Calculated properties

| crystal | system | theory | remark | shortest Mo-Mo bond length at the adsorbate/surface interface [angstrom] | shortest adsorbate-to-substrate Cl–Mo bond distance [angstrom] | d$_{max}$(Mo-Cl) within the adsorbate [angstrom] |
|---|---|---|---|---|---|---|
| MoCl$_5$ adsorbed on Mo(321) with a precoverage of 7.2 CH$_3$ nm⁻² | surface cell area 1.11 nm² | rev-vdW-DF2 | the layer rearranges into a higher form than its reference, and a lower one may exist; the search may have missed a lower arrangement of the layer | 2.71 | 2.41 | 2.53 |